First-principles data

formula	symmetry	case	method	remark	result
SnPtSe4	P-3m1, no. 164	Sb-on-Sn substitution (SbSn), 1 of 4 replaced	vdW-DF-C09	-	mean density of states in a window of roughly ±0.4 eV centred on EF 0.273 states/eV per atom
PtMo3Te4Se4	Pm	-	DFT-PBE	-	mean density of states in a window of roughly ±0.4 eV centred on EF 0.359 states/eV per atom
Zr3N2	R-3c	O substituting for N, 1 in 12	DFT-r2SCAN	-	mean density of states in a window of roughly ±0.4 eV centred on EF 0.413 states/eV per atom
ordered Ta3.5Nb0.5CN	Pm, no. 6	-	DFT-PBEsol	-	mean density of states in a window of roughly ±0.4 eV centred on EF 0.361 states/eV per atom; ΔE_mix vs. P21/m Nb4CN and P21/m Ta4CN -9.178 meV per atom
ordered Si2.5Ge0.5C2	Cm, no. 8	neutral Cu in an interstitial position (Cu_i), 30 atoms/cell	DFT-r2SCAN	-	mean density of states in a window of roughly ±0.4 eV centred on EF 0.066 states/eV per atom
TiNb7N8	Pmm2	neutral N vacancy (site 1 of 4), 32-atom cell	DFT-r2SCAN	-	mean density of states in a window of roughly ±0.4 eV centred on EF 0.280 states/eV per atom
ordered Hf0.5Ti0.5NbO4	Pmmm, no. 47	-	DFT-PBE	-	mean density of states in a window of roughly ±0.4 eV centred on EF 0.409 states/eV per atom
Hf2Ti3CN4	R3m, no. 160	S-on-N substitution (SN) (site 1 of 4), 25% S doping	DFT-PBE	-	mean density of states in a window of roughly ±0.4 eV centred on EF 0.388 states/eV per atom
Hf3TiC4	Pm-3m	N substituting for C (next to 4 Hf and 2 Ti), 1 in 16	DFT-PBEsol	-	mean density of states in a window of roughly ±0.4 eV centred on EF 0.161 states/eV per atom
PtHg2GaPb2	R-3m, no. 166	Ag-on-Pt substitution (AgPt), 1 of 4 replaced	r2SCAN+rVV10	-	mean density of states in a window of roughly ±0.4 eV centred on EF 0.357 states/eV per atom
MnFePdPt5	Amm2, no. 38	-	DFT-PBE	-	mean density of states in a window of roughly ±0.4 eV centred on EF 0.876 states/eV per atom; spin polarisation in the vicinity of the Fermi level -8.38 %; largest single-site spin moment (m_max) 3.805 μ_B
ThB2C	R-3m, no. 166	P-on-B substitution (PB), 1 of 12 replaced	DFT-PBEsol	-	mean density of states in a window of roughly ±0.4 eV centred on EF 0.328 states/eV per atom
MnFe2Ge	R-3m, no. 166	neutral Mn monovacancy (VMn), 32 atoms/cell	DFT-PBE	-	mean density of states in a window of roughly ±0.4 eV centred on EF 0.847 states/eV per atom; spin polarisation in the vicinity of the Fermi level 11.48 %; total spin moment ms of the cell 2.989 μ_B; largest single-site spin moment (m_max) 2.522 μ_B
Ti5ZrN6	P-3m1, no. 164	B-on-N substitution (BN) (site 3 of 3), 16.7% B doping	rSCAN	-	mean density of states in a window of roughly ±0.4 eV centred on EF 0.403 states/eV per atom
Cu3Al4	C2/m, no. 12	-	DFT-r2SCAN	-	mean density of states in a window of roughly ±0.4 eV centred on EF 0.322 states/eV per atom
rock-salt yttrium antimonide	-	La-on-Y substitution (LaY), 1 of 16 replaced	DFT-PBEsol	-	mean density of states in a window of roughly ±0.4 eV centred on EF 0.166 states/eV per atom
rock-salt zirconium nitride	-	-	DFT (LDA)	-	mean density of states in a window of roughly ±0.4 eV centred on EF 0.330 states/eV per atom
Mg4InSb	R-3m	neutral Sb-on-In antisite, 24-atom cell	DFT-PBEsol	-	mean density of states in a window of roughly ±0.4 eV centred on EF 0.283 states/eV per atom
Li3Pb	Fm-3m	neutral Pb vacancy, 32-atom cell	DFT-r2SCAN	-	mean density of states in a window of roughly ±0.4 eV centred on EF 0.311 states/eV per atom
HfZr3CN3	P3m1, no. 156	B-on-C substitution (BC), 1 of 4 replaced	DFT-PBEsol	-	mean density of states in a window of roughly ±0.4 eV centred on EF 0.271 states/eV per atom
Rb2SbCl6	Fm-3m, no. 225	Br-on-Cl substitution (BrCl), 1 of 24 replaced	PBE+D3(BJ)	doubtful	mean density of states in a window of roughly ±0.4 eV centred on EF 0.247 states/eV per atom
ordered In0.5Ga0.5Sb	R3m, no. 160	-	rSCAN	doubtful	mean density of states in a window of roughly ±0.4 eV centred on EF 0.031 states/eV per atom
Ti3CN2	P-3m1	neutral Ti vacancy (next to 3 C and 3 N), 24-atom cell	WC	-	mean density of states in a window of roughly ±0.4 eV centred on EF 0.253 states/eV per atom
CaCuP	P6_3/mmc, no. 194	Ge-on-P substitution (GeP), 1 of 8 replaced	DFT-PBEsol	-	mean density of states in a window of roughly ±0.4 eV centred on EF 0.153 states/eV per atom